Calculated properties

amorphous In-Ga-Zn oxide (In:Ga:Zn = 2:1:1), 99 O atoms, defect-free, quenched sample 4 | r²SCAN (remark: not checked against measurements; a learned potential made the glass) | mean initial-state O 1s binding-energy shift (of the 3 bonded to 2 Ga and 1 Zn, relative to the mean of all): 0.33 eV | mean initial-state O 1s binding-energy shift (of the 13 bonded to 2 In and 1 Ga, relative to the mean of all): -0.06 eV | mean initial-state O 1s binding-energy shift (of the 3 bonded to 2 In and 2 Ga, relative to the mean of all): 0.47 eV | mean initial-state O 1s binding-energy shift (of the 11 bonded to 2 In, 1 Ga and 1 Zn, relative to the mean of all): 0.18 eV | mean initial-state O 1s binding-energy shift (of the 7 bonded to 2 In and 1 Zn, relative to the mean of all): -0.44 eV | mean initial-state O 1s binding-energy shift (of the 11 bonded to 2 In and 2 Zn, relative to the mean of all): -0.06 eV
amorphous InGaZnO₄ cooled from the melt at 270 K/ps, 12 non-hydroxyl O atoms (those within 4 Å of the defect) at interstitial H (charge +1; as a hydroxyl; nearest metals In at 2.6 Å, In at 2.7 Å, In at 2.8 Å, Ga at 2.8 Å and Zn at 2.9 Å) | r²SCAN (remark: not checked against measurements; a learned potential made the glass; includes a lasting rearrangement of the glass; without the cell's charged background, about 0.2 eV higher per unit of positive charge) | mean initial-state O 1s binding-energy shift (relative to the same atoms without the defect): 0.11 eV